First-principles data

According to r²SCAN, Mg1 Ru3 V2 (P4/mmm, tetragonal) has a modulus of rigidity (G) of 111 GPa, a modulus of elasticity of 280 GPa, a Poisson ratio of 0.26, a mass per unit volume of 8.55 g/cm³, a B of 193 GPa and an elastic anisotropy index Aᵁ of 0.09. According to r²SCAN, Ag1 Cr1 Pd4 (Pmmm, orthorhombic) has a modulus of rigidity (G) of 51.7 GPa, a modulus of elasticity of 140 GPa, a Poisson ratio of 0.35, a mass per unit volume of 10.7 g/cm³, a B of 155 GPa and an elastic anisotropy index Aᵁ of 1.0. According to r2SCAN+rVV10, C6H8N2O6 (P-1, triclinic) has a modulus of rigidity (G) of 8.3 GPa, a modulus of elasticity of 22.0 GPa, a Poisson ratio of 0.32, a mass per unit volume of 1.72 g/cm³, a B of 16.1 GPa and an elastic anisotropy index Aᵁ of 12. At the r2SCAN+U level, Ni3 O14 P4 Pb1 (P21/c, monoclinic) shows a modulus of rigidity (G) of 56.8 GPa, a modulus of elasticity of 145 GPa, a Poisson ratio of 0.27, a mass per unit volume of 4.83 g/cm³, a B of 105 GPa and an elastic anisotropy index Aᵁ of 0.14. According to r²SCAN, Al9 Ca3 Mg2 (Immm, orthorhombic) has a modulus of rigidity (G) of 33.0 GPa, a modulus of elasticity of 82.8 GPa, a Poisson ratio of 0.25, a mass per unit volume of 2.29 g/cm³, a B of 55.6 GPa and an elastic anisotropy index Aᵁ of 0.55. At the r²SCAN level, Ca2RhPt3Sn4 (P-4m2) shows a modulus of rigidity (G) of 22.2 GPa, a modulus of elasticity of 62.1 GPa, a Poisson ratio of 0.40, a mass per unit volume of 9.45 g/cm³, a B of 94.0 GPa and an elastic anisotropy index Aᵁ of 0.54. According to r²SCAN, Al1 Ni1 Y4 (F-43m, cubic) has a modulus of rigidity (G) of 27.0 GPa, a modulus of elasticity of 70.7 GPa, a Poisson ratio of 0.31, a mass per unit volume of 4.84 g/cm³, a B of 61.1 GPa and an elastic anisotropy index Aᵁ of 0.02. At the r²SCAN level, Al3 Ir1 La3 Si2 (P-62m, hexagonal) shows a modulus of rigidity (G) of 46.5 GPa, a modulus of elasticity of 117 GPa, a Poisson ratio of 0.26, a mass per unit volume of 6.21 g/cm³, a B of 80.6 GPa and an elastic anisotropy index Aᵁ of 1.4. According to r²SCAN, MgAu3Zn4 (Immm) has a modulus of rigidity (G) of 22.9 GPa, a modulus of elasticity of 64.2 GPa, a Poisson ratio of 0.40, a mass per unit volume of 11.6 g/cm³, a B of 105 GPa and an elastic anisotropy index Aᵁ of 6.8. At the r²SCAN level, HfNbGaC (P-3m1) shows a modulus of rigidity (G) of 115 GPa, a modulus of elasticity of 280 GPa, a Poisson ratio of 0.22, a mass per unit volume of 9.58 g/cm³, a B of 167 GPa and an elastic anisotropy index Aᵁ of 0.04. At the r²SCAN level, Cu2 Hf3 Ti1 (P4mm, tetragonal) shows a modulus of rigidity (G) of 59.0 GPa, a modulus of elasticity of 153 GPa, a Poisson ratio of 0.30, a mass per unit volume of 11.1 g/cm³, a B of 127 GPa and an elastic anisotropy index Aᵁ of 0.27. According to r²SCAN, RbTlO2 (R-3m) has a modulus of rigidity (G) of 28.5 GPa, a modulus of elasticity of 76.8 GPa, a Poisson ratio of 0.35, a mass per unit volume of 7.94 g/cm³, a B of 83.1 GPa and an elastic anisotropy index Aᵁ of 0.73.